Simulation summary

AlFe14Ti in Cmmm, #65 by r2SCAN+DMFT at 600 K with a fixed double counting, paramagnetic, with an assumed rate for phonons => ρ(T = 600 K) calculated within DMFT 102 micro-ohm cm, Seebeck coefficient S of the paramagnetic phase at T = 600 K from DMFT 4 uV/K
ordered Bi2Te1.5S1.5 in R3m, #160 by r2SCAN+D4 => formation enthalpy -0.35 eV/atom
chalcopyrite ZnGeAs2 in I-42d by r2SCAN => density 5.30 g/cm³, formation energy ΔEcp relative to the most competing phases -61 meV atom⁻¹, cohesive energy 3.00 eV/atom; vs experiment: density = 5.32 g/cm³ (chalcopyrite)
Ba2SnS3F2 in Pnma by r2SCAN => r2SCAN phonon thermal conductivity in the a direction at 300 K from Boltzmann transport theory 2.99 W/(m·K), κph(300 K) parallel to b from the Peierls–Boltzmann equation at the r²SCAN level 2.42 W/(m·K), lattice contribution to the c-axis thermal conductivity at 300 K from Boltzmann transport theory at the r2SCAN level 1.98 W/(m·K), mean free path above which phonons carry half of the heat at 300 K (Boltzmann transport, r²SCAN) 42.6 nm, isotropic average of the lattice thermal conductivity tensor at 300 K without isotopic disorder (phonon Boltzmann equation, r2SCAN meta-GGA) 2.49 W/(m·K), four-phonon scattering fraction for heat-carrying modes at 300 K from the Boltzmann transport equation with r2SCAN 5.9 %
Al5Pt3Ce2 in Cmc2_1, #36 by r2SCAN => net magnetic moment μ 0.00 μB/atom
Zr4HfC4 in I4/m, #87 by r2SCAN => percentage of the positive CTE contribution offset by negative-Grüneisen modes at 300 K (r2SCAN) 0.00 %, fully quasi-harmonic mean linear thermal expansivity at T = 300 K computed with r2SCAN 5.5 ppm/°C, average αK_T from 300 to 1000 K calculated with r²SCAN 3.58 MPa/K
Ta3S4 in P6_3/m, #176, (21-30)-oriented surface by r2SCAN+rVV10 => E_surf 1.14 J m⁻²
V2FeB2 in P4/mbm by r2SCAN => formation enthalpy -0.69 eV/atom
Co2Nb3Si in Fd-3m, #227 by r2SCAN => modulus of rigidity (G) 61 GPa, tensile modulus 166 GPa
CoTcGe4 in I4/mcm, #140, (102)-oriented surface, NM calculation by r2SCAN => E_surf 0.93 J m⁻²
CdCa3Te4 in P-43m, #215 by r2SCAN, of the electrons alone, at long wavelengths => optical anisotropy Δn 0.000, RI 2.144
FeTbSi in P4/nmm, #129 by r2SCAN+DMFT at 600 K with a fixed double counting => relative resistivity variation (assumed scattering rate 1/τ → 0.1/τ) 70 %